First-principles data

bare Ru(0001) slab, reaction [CHO2]* + Ru(tmm)(CO)3 → [CHO2]Ru(tmm)(CO)2* + CO (Ru(tmm)(CO)3 = tricarbonyl(trimethylenemethane)ruthenium) at a full inhibitor layer of HCOOH (bound by HCOOH → CHO2* + ½ H2; 7.6 per nm²), less one molecule per cell,, supercell area of 1.57 nm² by optB88-vdW//r2SCAN+rVV10 (remark: not checked against measurements; from a constrained structure, not a true saddle) -> TS energy relative to separated reactants 1.78 eV, activation energy E_a referenced to the adsorbed state 2.56 eV
amorphous In-Zn oxide (In:Zn = 5:1), O atom (bonded to 4 In; 2.66 Å from the defect) at interstitial H (charge +1; as a hydroxyl; nearest metals In at 2.6 Å, In at 2.7 Å, In at 2.7 Å, In at 2.8 Å and In at 3.0 Å) by LAK on r2SCAN geometries (remark: such values missed their lab check; a learned potential made the glass) -> ¹⁷O NMR quadrupolar coupling parameter C_Q -2.46 MHz
Si–N bond cleavage by F⁻ in the silicon nitride cluster model Si(OH)3-NHSiH3 in aqueous solution, 1 further explicit water, etchant at 1 mol/L, associative path by PBE0-D3(BJ)/SMD//B3LYP-D4 (remark: this method missed its lab check; the change with temperature is unreliable; with so few waters the separated reactants lie too high, so the etchant seems too reactive; ωB97M-V's Si-N barriers are far below those from measured etch rates) -> log10 k (Eyring, per bond, k in s⁻¹, 80 °C, 1 M etchant) 5.0
am-Ga2O3, O atom (bonded to 4 Ga; 3.17 Å from the defect) at an O vacancy (charge 0; the missing O was bonded to 3 Ga; nearest metals Ga at 1.5 Å, Ga at 1.7 Å, Ga at 2.0 Å, Ga at 2.8 Å and Ga at 3.1 Å) by LAK on r2SCAN geometries (remark: such values missed their lab check; a learned potential made the glass; the sign means little, as η is near 1) -> ¹⁷O NMR quadrupolar coupling parameter C_Q 1.97 MHz
surface reaction NH3* + F* ⟶ NH2* + HF* on the Ir(111) slab by harmonic transition-state theory on r2SCAN+rVV10//rev-vdW-DF2 (remark: the same calculation in rev-vdW-DF2 missed its lab check on barriers; a lower minimum lies just before the saddle) -> log10(k_f/s⁻¹) at 200 °C, per site at unit coverages 3.8, log10(k_f/s⁻¹) at 300 °C, per site at unit coverages 5.4, log10(k_f/s⁻¹) at 400 °C, per site at unit coverages 6.6
Ti adatom on free-standing DV-graphene, as-landed position, N_sheet = 70 with PBC by r2SCAN+rVV10 -> work function Φ from the vacuum level on the atom's side 3.89 eV
Hf0.5Zr0.5O2:Sc (Pca2₁, 12.5% cation-site substitution, 3.12% of O sites vacant for charge balance), (111) layer strained biaxially by 0%, random alloy modelled by a single Hf14Zr14Sc4O62 SQS, no domain walls, long axis as 1 and polarization direction as 3, fluorite taken as the nonpolar reference by LDA (remark: not checked against measurements; the polar phase is strongly distorted) -> piezoelectric modulus e31 0.95 C m⁻², piezoelectric modulus e32 -0.96 C m⁻², piezoelectric modulus e15 0.35 C m⁻², piezoelectric modulus e24 1.05 C m⁻²
gas-phase reaction Nb(CH3O)5 → Nb(CH3O)3(HCHO) + CH3OH by transition-state theory on r2SCAN-D4//PBE0-D3(BJ) with Lindemann falloff (remark: the same calculation in ωB97M-V missed its lab check on main-group rates; the saddle lies below the separated products) -> log10(k_uni/s⁻¹) at 300 °C, 100 Pa N2 buffer gas -2.9
the gas-phase reaction Co(CO)3(NO) → Co(CO)2(NO) + CO by a collision-limit estimate on ωB97M-V//PBE0-D3(BJ) with Lindemann falloff (remark: not checked against measurements; spin-contaminated) -> log10 of the upper-bound first-order rate constant (s⁻¹) at 300 °C under 100 Pa of N2 4.5
amorphous Si3N4 with 4.3 NH2 and 4.3 NH per nm², reaction [CH3O3S]* + MoCl5 → Cl* + [CH3O3S]MoCl4 at a full inhibitor layer of methanesulfonic acid (bound by MeSO3H + NH2* → CH3SO3* + NH3; 3.4 per nm²), less one molecule per cell,, 1.16 nm² cell by optB88-vdW//r2SCAN+rVV10 (remark: not checked against measurements; its edge-sharing tetrahedra may be unusually reactive; one patch of a glass that a learned potential made; the slab has a lower form) -> energy of the adsorbed products relative to the separated reactants -0.29 eV, reaction energy including product desorption, relative to the separated reactants 0.51 eV
w-Al0.75Sc0.25N:Ga with Ga at 16.7% of cation sites, (0001) film, biaxial strain ε = -1%, one quasi-random cation arrangement in an Al28Sc12Ga8N48 cell by r2SCAN+rVV10 (remark: not checked against measurements) -> piezoelectrically stiffened longitudinal sound velocity along the c axis 9.01 km/s
Si2Cl6 adsorption complex on hydroxylated wz-ZnO(10-10) (3.0 terminal OH/nm², 3.0 bridging OH/nm², 3.0 H2O/nm²), molecularly adsorbed at 0.75 per nm² by r2SCAN+rVV10 (remark: at best metastable, as a reacted form is lower in r2SCAN+rVV10; a bond of the surface opens) -> distortion energy of the surface on adsorption 2.41 eV, E(adsorbate in adsorbed geometry) − E(relaxed free adsorbate) 2.36 eV, interaction energy (E_int) of the distorted fragments, adsorbate and surface -6.07 eV, adsorption energy contribution from nonlocal vdW correlation -0.69 eV